- (Sr, Nb) co-doped monoclinic HfO$_2$ (P21/c) with 6.25% Sr and 12.5% Nb on the cation sites, stress-free, one quasi-random Hf26Nb4Sr2O64 cell: DFT (LDA) (remark: not checked against measurements) shortest pseudocubic lattice parameter 5.070 angstrom, median of the three pseudocubic lattice parameters 5.158 angstrom, longest pseudocubic lattice parameter 5.211 angstrom
- tin-doped HfO$_2$, antipolar orthorhombic phase (Pbca), dopant concentration 6.25% of cation sites, clamped to the polar phase's (001) plane at +2% biaxial strain, in its own lowest orientation, one quasi-random Hf30Sn2O64 cell: DFT (r2SCAN) (remark: not checked against measurements) shortest pseudocubic lattice parameter 4.928 angstrom, median of the three pseudocubic lattice parameters 5.128 angstrom, longest pseudocubic lattice parameter 5.360 angstrom